DFT results

crystal & symmetry & functional & heat of formation [eV/atom] \\
\hline
trigonal Cs$_4$K$_3$Ge$_{13}$ & P3m1 & r2SCAN & -0.10 \\
monoclinic CuNiO$_2$ & C2/m & r2SCAN & -0.95 \\
BCN & Cc & HSE06 & -0.80 \\
RhIn & P4/mmm & r2SCAN+rVV10 & -0.54 \\